DFT results

We ran PBEsol on r2SCAN geometries on an B atom inserted into amorphous Ta39Al14N47 (seeded in the largest open-volume sites and relaxed, site-averaged) (remark: the same calculation in r2SCAN missed its lab check; a learned potential made the glass; some hops don't start from their lowest state; single hops understate the barrier to diffusion) and found that its Em of the easiest single hop is 1.06 eV and its saddle-point solution energy of the lowest-barrier hop vs. bulk B is 1.84 eV.
We ran r2SCAN on an Mg atom inserted into amorphous Mo2C (seeded in the largest open-volume sites and relaxed, site-averaged) (remark: this method missed its lab check; a learned potential made the glass; single hops understate the barrier to diffusion) and found that its Em of the easiest single hop is 1.85 eV and its saddle-point solution energy of the lowest-barrier hop vs. bulk Mg is 3.59 eV.
When an Sb atom inserted into amorphous ZrB2 (seeded in the largest open-volume sites and relaxed, site-averaged) is calculated with r2SCAN (remark: this method missed its lab check; a learned potential made the glass; some hops end in hardly any well; single hops understate the barrier to diffusion), the Em of the easiest single hop is 2.60 eV and the saddle-point solution energy of the lowest-barrier hop vs. bulk Sb is 4.83 eV.
When an Zn atom inserted into amorphous Ti38B25N37 (seeded in the largest open-volume sites and relaxed, site-averaged) is calculated with r2SCAN (remark: this method missed its lab check; a learned potential made the glass; some hops end in hardly any well; single hops understate the barrier to diffusion), the Em of the easiest single hop is 0.90 eV and the saddle-point solution energy of the lowest-barrier hop vs. bulk Zn is 2.17 eV.
When an added V atom in a-ZrB2 (seeded in the largest open-volume sites and relaxed, site-averaged) is calculated with r2SCAN (remark: this method missed its lab check; a learned potential made the glass; other atoms move most in some hops; single hops understate the barrier to diffusion), the Em of the easiest single hop is 1.93 eV and the saddle-point solution energy of the lowest-barrier hop vs. bulk V is 2.12 eV.
When an extra Zr atom in amorphous Ni55W45 (relaxed from the largest voids, mean over sites) is calculated with r2SCAN (remark: this method missed its lab check; a learned potential made the glass; other atoms move most in some hops; single hops understate the barrier to diffusion), the Em of the easiest single hop is 2.75 eV.
We ran RPBE on r2SCAN geometries on an Sn atom inserted into amorphous TaB2 (seeded in the largest open-volume sites and relaxed, site-averaged) (remark: the same calculation in r2SCAN missed its lab check; a learned potential made the glass; other atoms move most in some hops; single hops understate the barrier to diffusion) and found that its Em of the easiest single hop is 2.41 eV and its saddle-point solution energy of the lowest-barrier hop vs. bulk Sn is 6.17 eV.
We ran RPBE on r2SCAN geometries on an added V atom in a-TaC (seeded in the largest open-volume sites and relaxed, site-averaged) (remark: the same calculation in r2SCAN missed its lab check; a learned potential made the glass; the glass settled further at some sites; single hops understate the barrier to diffusion) and found that its Em of the easiest single hop is 1.60 eV.
We ran PBEsol on r2SCAN geometries on an Si atom inserted into amorphous Ru80P20 (seeded in the largest open-volume sites and relaxed, site-averaged) (remark: the same calculation in r2SCAN missed its lab check; a learned potential made the glass; some hops end in hardly any well; other atoms move most in some hops; single hops understate the barrier to diffusion) and found that its Em of the easiest single hop is 0.92 eV.
We ran PBEsol on r2SCAN geometries on an Ta atom inserted into amorphous NbN (seeded in the largest open-volume sites and relaxed, site-averaged) (remark: the same calculation in r2SCAN missed its lab check; a learned potential made the glass; other atoms move most in some hops; the glass settled further at some sites; some hops don't start from their lowest state; single hops understate the barrier to diffusion) and found that its Em of the easiest single hop is 2.11 eV and its saddle-point solution energy of the lowest-barrier hop vs. bulk Ta is 1.81 eV.